amorphous Al2O3 with 7.2 OH per nm², reaction Mo(cht)(CO)3 → Mo(cht)(CO)2* + CO (Mo(cht)(CO)3 = tricarbonyl(cycloheptatriene)molybdenum) at a full inhibitor layer of acetylacetone (enol) (bound by Hacac + OH* → C5H7O2* + H2O; 3.6 per nm²), less one molecule per cell,, 1.11 nm² cell; HSE06-D3(BJ)//r²SCAN+rVV10 (remark: not checked against measurements; a lower path may exist; an unconfirmed saddle; one patch of a glass that a learned potential made; the slab has a lower form); saddle-point energy relative to the isolated reactants 2.19 eV; transition-state energy relative to the adsorbed state 2.92 eV; transition-state destabilization by the inhibitor (positive if raised), inhibited minus uninhibited surface at their respective best sites 1.92 eV
amorphous HfO₂ surface bearing 6.7 OH groups per nm², reaction [C2H3O2]* + HfCp2Cl2 → Cl* + [C2H3O2]Hf(C5H5)2Cl* (HfCp2Cl2 = dichlorobis(cyclopentadienyl)hafnium) at a full inhibitor layer of acetic acid (bound by AcOH + OH* → C2H3O2* + H2O; 6.7 per nm²), less one molecule per cell,, slab cell with a surface area of 1.19 nm²; optB88-vdW//r²SCAN+rVV10 (remark: not checked against measurements; an unconfirmed saddle; one patch of a glass that a learned potential made); saddle-point energy relative to the isolated reactants 0.35 eV; transition-state energy relative to the adsorbed state 1.32 eV
a-Si₃N₄ with an areal density of 4.3 per nm² for NH₂ and 4.3 per nm² for NH, reaction SiH2I2 → SiH2I* + I*, slab cell with a surface area of 1.16 nm²; optB88-vdW//r²SCAN+rVV10 (remark: r2SCAN+rVV10 missed its lab check on barriers; its edge-sharing tetrahedra may be unusually reactive; one patch of a glass that a learned potential made; the slab has a lower form); saddle-point energy relative to the isolated reactants -0.16 eV
amorphous SiO₂ surface bearing 4.1 OH groups per nm², reaction [C4H9O3P]H* + Hf(OtBu)4 → [C4H9O3P]Hf(OtBu)3* + tBuOH (Hf(OtBu)4 = tetrakis(tert-butoxo)hafnium) at a full inhibitor layer of butylphosphonic acid (bound by BuPO3H2 + OH* → PC4H10O3* + H2O; 3.4 per nm²), slab cell with a surface area of 1.45 nm²; rev-vdW-DF2//r²SCAN+rVV10 (remark: not checked against measurements; one patch of a glass that a learned potential made; the slab has a lower form; the top may be a constrained point on the way into the layer); saddle-point energy relative to the isolated reactants -0.23 eV
W(110) (clean surface), reaction MoOF4 → MoOF3* + F*, slab cell with a surface area of 1.13 nm²; rev-vdW-DF2//r²SCAN+rVV10 (remark: r2SCAN+rVV10 missed its lab check on barriers; a lower path may exist; other bonds change too); saddle-point energy relative to the isolated reactants -3.50 eV
Ru(0001) (clean surface), reaction Ru(EtCp)2 → C14H17Ru* + H* (by C-H scission; Ru(EtCp)2 = bis(ethylcyclopentadienyl)ruthenium) at a full inhibitor layer of HCOOH (bound by HCOOH → CHO2* + ½ H2; 7.6 per nm²), less one molecule per cell,, slab cell with a surface area of 1.57 nm²; rev-vdW-DF2//r²SCAN+rVV10 (remark: not checked against measurements; an unconfirmed saddle); saddle-point energy relative to the isolated reactants 0.85 eV; transition-state energy relative to the adsorbed state 1.59 eV; transition-state destabilization by the inhibitor (positive if raised), inhibited minus uninhibited surface at their respective best sites 2.69 eV
amorphous TiO₂ surface bearing 4.1 OH groups per nm², reaction [C5H13O2Si]* + Ru(tmm)(CO)3 → [C5H13O2Si]Ru(tmm)(CO)2* + CO (Ru(tmm)(CO)3 = tricarbonyl(trimethylenemethane)ruthenium) at a full inhibitor layer of trimethoxy(propyl)silane (bound by Si(nPr)(OMe)3 + H* → SiC5H13O2* + CH4O; 2.0 per nm²), slab cell with a surface area of 1.46 nm²; optB88-vdW//r²SCAN+rVV10 (remark: not checked against measurements; an unconfirmed saddle; one patch of a glass that a learned potential made); saddle-point energy relative to the isolated reactants 0.75 eV; transition-state energy relative to the adsorbed state 1.62 eV